Calculated properties

## tetragonal Ta4CuNa3O12 (space group P4_2/nmc)
HSE results
theoretical band gap with spin-orbit coupling: 2.07 eV